PtV₂S₆ (C2/m), uniaxial [010] strain of +2% by rVV10 -> volume 18 Å³/atom
CdHgZn₂S₄ (I4̄2m), uniaxial [001] strain of +2% by EV93 -> theoretical band gap 1.6 eV